Simulation summary

| Formula | Symmetry | System | Theory | Remark | Theoretical electronic band gap [eV] |
|---|---|---|---|---|---|
| (100) GaNi2Y2 surface | Immm | 8.3 Å film | LDA | - | 0.00 |
| CuYSe2 | P2/m | - | PBEsol | - | 0.53 |
| (001) MoNb surface | Fd-3m | 12.8 Å film | HISS | - | 0.00 |
| (110) Pd2MgSb surface | Fm-3m | 9.1 Å film | HSE03+SOC | - | 0.00 |
| Cd2SnS2Se | P3m1 | (11-20) surface, 7.9 Å film | HISS | - | 1.54 |
| Zn4NbTa3 | I4mm | - | r²SCAN | - | 0.00 |
| GaZnAgS3 | P1 | - | PBEsol | doubtful: it relaxed to a cell whose proportions differ from the given one's by over 8% | 0.64 |
| Hf2MgO5 | Cmcm | - | LAK | - | 5.49 |
| Al5Mn2V | I4/mmm | - | PBEsol | - | 0.00 |
| Mo2Nb2Zr | Cmcm | - | HSE06 | - | 0.00 |
| (11-20) CaBaS2 surface | P6_3/mmc | 8.3 Å film | HSE06 | - | 3.09 |
| CaPdO3 | P6322 | - | HSE06 | - | 3.54 |
| (110) Al2SiS surface | I-42d | 7.8 Å film | HISS | - | 1.49 |
| (101) Hf2CN surface | I4_1/amd | 8.1 Å film | HSE06 | - | 0.00 |
| Rh8Cr | I4/mmm | - | HISS | - | 0.00 |
| Ti4La2SrBaO12 | I4/mmm | - | PBEsol | - | 0.00 |
| AuCu3In | Imma | (001) surface, 6.4 Å film | PBEsol | - | 0.00 |
| (10-10) Al3AuIr2Zr3 surface | P-62m | 6.3 Å film | HSE06 | - | 0.00 |
| InPd2RuMg3Ge2 | Amm2 | - | HSE06 | - | 0.00 |
| HgAg2GeSe2Te2 | C2 | - | HSE12s | - | 0.80 |
| (100) Mo2V7 surface | C2/m | 9.0 Å film | PBEsol | - | 0.00 |
| HfTaTi2Se8 | Cm | sheet, 2 layers | r2SCAN+SOC | - | 0.00 |
| SnPd5Te2 | I4/mmm | 2D sheet, 2 layers | HSE06+D3(BJ) | - | 0.00 |
| (100) Ga5Mn2Ti surface | I4/mmm | 3.8 Å film | HISS | - | 0.00 |